Simulation summary

AMSET (on r²SCAN's bands) run on SbI2Cl (P-1, triclinic), light: 405, lifetime: 1, gap: HSE06, bands: semilocal finished: mobility of electrons in the cell = 5.7 cm²/(V s), mobility of holes in the cell = 4.1 cm²/(V s)
AMSET (on r²SCAN's bands) run on magnesium germanium arsenide (I-42d, tetragonal), light: sun, lifetime: 1, gap: HSE06, bands: semilocal finished: mobility of electrons in the cell = 2137.6 cm²/(V s), mobility of holes in the cell = 363.0 cm²/(V s)
AMSET (on r²SCAN's bands) run on In2AlTe3 (C2/m, monoclinic), light: sun, lifetime: 1, gap: HSE06, bands: semilocal finished: mobility of electrons in the cell = 162.6 cm²/(V s), mobility of holes in the cell = 74.2 cm²/(V s)
AMSET (on r²SCAN's bands) run on Bi3SbTe6 (P2_1/m, monoclinic) finished: mobility of electrons in the cell = 43.3 cm²/(V s), mobility of holes in the cell = 26.2 cm²/(V s)
AMSET (on r²SCAN's bands) run on Rb7K2Pt2C4I5 (C2/m, monoclinic), light: sun, lifetime: 1, gap: HSE06, bands: semilocal finished: mobility of electrons in the cell = 13.2 cm²/(V s), mobility of holes in the cell = 10.5 cm²/(V s)
AMSET (on r²SCAN's bands) run on ordered Sn0.5Ge0.5Se (Pmc2_1, orthorhombic) finished: mobility of electrons in the cell = 100.3 cm²/(V s), mobility of holes in the cell = 48.1 cm²/(V s)
AMSET (on r²SCAN's bands) run on ordered Mg0.4Cd0.6GeP2 (I-4, tetragonal), light: 520, lifetime: 1, gap: HSE06, bands: semilocal finished: mobility of electrons in the cell = 518.7 cm²/(V s), mobility of holes in the cell = 245.7 cm²/(V s)
AMSET (on r²SCAN's bands) run on ordered Hg0.2Cd0.8S (I-4, tetragonal), light: lamp, lifetime: 1, gap: HSE06, bands: semilocal finished: mobility of electrons in the cell = 259.7 cm²/(V s), mobility of holes in the cell = 15.6 cm²/(V s)
AMSET (on r²SCAN's bands) run on MgZn2Se3 (Imm2), light: 450, lifetime: 1, gap: HSE06, bands: semilocal, shift: -0.1 (remark: with an input set by hand) finished: mobility of electrons in the cell = 296.2 cm²/(V s), mobility of holes in the cell = 31.1 cm²/(V s)
AMSET (on r²SCAN's bands) run on Te2S4 (C2/m, monoclinic), light: 520, lifetime: 1, gap: HSE06, bands: semilocal finished: mobility of electrons in the cell = 32.9 cm²/(V s), mobility of holes in the cell = 28.6 cm²/(V s)
AMSET (on r²SCAN's bands) run on Mg2HgCdTe4 (Pmn21) finished: mobility of electrons in the cell = 204.4 cm²/(V s), mobility of holes in the cell = 18.8 cm²/(V s)
AMSET (on r²SCAN's bands) run on silver selenide (I4/m, tetragonal), light: 450, lifetime: 1, gap: own, bands: semilocal, shift: 0.9 (remark: with an input set by hand) finished: mobility of electrons in the cell = 53.5 cm²/(V s), mobility of holes in the cell = 21.3 cm²/(V s)
AMSET (on r²SCAN's bands) run on ordered Mg0.5Zn0.5Sn0.5Si0.5As2 (I-4, tetragonal), light: sun, lifetime: 1, gap: HSE06, bands: semilocal finished: mobility of electrons in the cell = 2215.0 cm²/(V s), mobility of holes in the cell = 143.9 cm²/(V s)
AMSET (on r²SCAN's bands) run on Ca2AsI (R-3m, rhombohedral), light: 450, lifetime: 1, gap: HSE06, bands: semilocal finished: mobility of electrons in the cell = 25.5 cm²/(V s), mobility of holes in the cell = 7.0 cm²/(V s)
AMSET (on r²SCAN's bands) run on LiCd2InTe4 (I-42m, tetragonal) finished: mobility of electrons in the cell = 253.5 cm²/(V s), mobility of holes in the cell = 33.8 cm²/(V s)
AMSET (on r²SCAN's bands) run on ordered ZnGaAlAs2Se0.5S0.5 (P3m1, trigonal), light: 638, lifetime: 1, gap: HSE06, bands: semilocal finished: mobility of electrons in the cell = 1090.6 cm²/(V s), mobility of holes in the cell = 134.3 cm²/(V s)
AMSET (on r²SCAN's bands) run on ordered Cd0.5Zn0.5SiAs2 (I-4, tetragonal), light: 638, lifetime: 1, gap: HSE06, bands: semilocal finished: mobility of electrons in the cell = 2771.1 cm²/(V s), mobility of holes in the cell = 272.9 cm²/(V s)
AMSET (on r²SCAN's bands) run on BaCu2S2 (I4_1/amd, tetragonal), light: 405, lifetime: 1, gap: HSE06, bands: semilocal finished: mobility of electrons in the cell = 25.4 cm²/(V s), mobility of holes in the cell = 4.4 cm²/(V s)
AMSET (on r²SCAN's bands) run on In3Al5As8 (C2) finished: mobility of electrons in the cell = 1854.7 cm²/(V s), mobility of holes in the cell = 139.0 cm²/(V s)
AMSET (on r²SCAN's bands) run on Zn2SnSe4 (I-42m), light: 520, lifetime: 1, gap: HSE06, bands: semilocal finished: mobility of electrons in the cell = 244.8 cm²/(V s), mobility of holes in the cell = 26.8 cm²/(V s)
AMSET (on r²SCAN's bands) run on Pb5SnO8 (P2/m), light: 450, lifetime: 1, gap: HSE06, bands: semilocal finished: mobility of electrons in the cell = 33.4 cm²/(V s), mobility of holes in the cell = 6.2 cm²/(V s)
AMSET (on r²SCAN's bands) run on zinc aluminum telluride (I-4, tetragonal), light: 450, lifetime: 1, gap: HSE06, bands: semilocal finished: mobility of electrons in the cell = 142.6 cm²/(V s), mobility of holes in the cell = 58.7 cm²/(V s)
AMSET (on r²SCAN's bands) run on lithium indium telluride (Pna2_1, orthorhombic), light: 520, lifetime: 1, gap: HSE06, bands: semilocal finished: mobility of electrons in the cell = 54.9 cm²/(V s), mobility of holes in the cell = 25.5 cm²/(V s)
AMSET (on r²SCAN's bands) run on In3Te4Br (Cc, monoclinic) finished: mobility of electrons in the cell = 69.1 cm²/(V s), mobility of holes in the cell = 24.6 cm²/(V s)
AMSET (on r²SCAN's bands) run on K3BiTe3 (P213), light: 520, lifetime: 1, gap: HSE06, bands: semilocal finished: mobility of electrons in the cell = 2.9 cm²/(V s), mobility of holes in the cell = 2.9 cm²/(V s)
AMSET (on r²SCAN's bands) run on defect chalcopyrite ZnGa2Se4 (I-4), light: 520, lifetime: 1, gap: HSE06, bands: semilocal, shift: -0.19 (remark: with an input set by hand) finished: mobility of electrons in the cell = 305.7 cm²/(V s), mobility of holes in the cell = 28.4 cm²/(V s)
AMSET (on r²SCAN's bands) run on CdZn2Te3 (Cmc2_1, orthorhombic), light: lamp, lifetime: 1, gap: HSE06, bands: semilocal finished: mobility of electrons in the cell = 652.5 cm²/(V s), mobility of holes in the cell = 54.0 cm²/(V s)